{"compound": "TiAl2", "space_group": "Pmmn", "system": "(001) surface, 8.4 Å film", "method": "DFT (PBEsol)", "calculated band gap [eV]": 0.0}
{"compound": "Hf3Zr2Ti2N7", "space_group": "C2/m", "system": "(100) surface, 9.8 Å film", "method": "DFT (r2SCAN)", "work function [eV]": 2.7}